In2GaSe2S (Cm), +0.8% biaxial strain in the (100) plane; LDA; calculated smallest direct gap: 0.379 eV